Within r2SCAN, CaRh₃GeSi [P6̄m2, No. 187] is found to have a Ca 3d partial density of states at the Fermi level per eV per Ca atom of 0.12, a Rh 4d partial density of states at the Fermi level per eV per Rh atom of 0.33, a Ge 4s partial density of states at the Fermi level per eV per Ge atom of 0.023, a Ge 4p partial density of states at the Fermi level per eV per Ge atom of 0.24 and a Si 3p partial density of states at the Fermi level per eV per Si atom of 0.21.

Within r²SCAN+rVV10, AuSn₃Se₄ [I4/mmm, No. 139] is found to have an Au 5d partial density of states at the Fermi level per eV per Au atom of 0.31, a Sn 5s partial density of states at the Fermi level per eV per Sn atom of 0.14, a Sn 5p partial density of states at the Fermi level per eV per Sn atom of 0.13 and a Se 4p partial density of states at the Fermi level per eV per Se atom of 0.31.

La₆CO₂N₃ [C2/m, No. 12] was studied in r2SCAN, where its La 5d partial density of states at the Fermi level per eV per La atom equals 0.27, its La 4f partial density of states at the Fermi level per eV per La atom equals 0.033, its C 2p partial density of states at the Fermi level per eV per C atom equals 0.13, its O 2p partial density of states at the Fermi level per eV per O atom equals 0.019 and its N 2p partial density of states at the Fermi level per eV per N atom equals 0.041.

Hf₃Pd₇ [C2/m, No. 12] was studied in r2SCAN, where its Hf 5d partial density of states at the Fermi level per eV per Hf atom equals 0.87 and its Pd 4d partial density of states at the Fermi level per eV per Pd atom equals 0.19.

Within r2SCAN, Fe₂Co₅AlB₂ [P4/mbm, No. 127] is found to have a Fe 3d partial density of states at the Fermi level per eV per Fe atom of 0.086, a Co 3d partial density of states at the Fermi level per eV per Co atom of 0.36, an Al 3p partial density of states at the Fermi level per eV per Al atom of 0.28 and a B 2p partial density of states at the Fermi level per eV per B atom of 0.18.

Within r2SCAN, Ba₄Mg₃Ga [P4/mmm, No. 123] is found to have a Ba 5d partial density of states at the Fermi level per eV per Ba atom of 0.91, a Ga 4s partial density of states at the Fermi level per eV per Ga atom of 0.039 and a Ga 4p partial density of states at the Fermi level per eV per Ga atom of 0.92.

La₂Mg₄CoPt [Amm2, No. 38] was studied in r2SCAN, where its La 5d partial density of states at the Fermi level per eV per La atom equals 0.93, its La 4f partial density of states at the Fermi level per eV per La atom equals 0.11, its Co 3d partial density of states at the Fermi level per eV per Co atom equals 0.47 and its Pt 5d partial density of states at the Fermi level per eV per Pt atom equals 0.12.

Within r2SCAN, CeNi₂Al₅ [Immm, No. 71] is found to have a Ce 5d partial density of states at the Fermi level per eV per Ce atom of 0.45, a Ce 4f partial density of states at the Fermi level per eV per Ce atom of 0.68, a Ni 3d partial density of states at the Fermi level per eV per Ni atom of 0.30 and an Al 3p partial density of states at the Fermi level per eV per Al atom of 0.19.

Sc₂TiCo₂ [Immm, No. 71] was studied in r2SCAN, where its Sc 3d partial density of states at the Fermi level per eV per Sc atom equals 0.46, its Ti 3d partial density of states at the Fermi level per eV per Ti atom equals 0.89 and its Co 3d partial density of states at the Fermi level per eV per Co atom equals 0.36.

Within r²SCAN+rVV10, Y₅Sb₄S [Immm, No. 71] is found to have an Y 4d partial density of states at the Fermi level per eV per Y atom of 0.36, a Sb 5s partial density of states at the Fermi level per eV per Sb atom of 0.002, a Sb 5p partial density of states at the Fermi level per eV per Sb atom of 0.083 and a S 3p partial density of states at the Fermi level per eV per S atom of 0.031.

Mn2Pd5In [Pbam] was studied in r2SCAN, where its Mn 3d partial density of states at the Fermi level per eV per Mn atom equals 0.12, its Pd 4d partial density of states at the Fermi level per eV per Pd atom equals 0.12, its In 5s partial density of states at the Fermi level per eV per In atom equals 0.065 and its In 5p partial density of states at the Fermi level per eV per In atom equals 0.30.

LuFe₅P₃ [Pnma, No. 62] was studied in r2SCAN, where its Lu 5d partial density of states at the Fermi level per eV per Lu atom equals 0.27, its Lu 4f partial density of states at the Fermi level per eV per Lu atom equals 0.004, its Fe 3d partial density of states at the Fermi level per eV per Fe atom equals 0.63 and its P 3p partial density of states at the Fermi level per eV per P atom equals 0.14.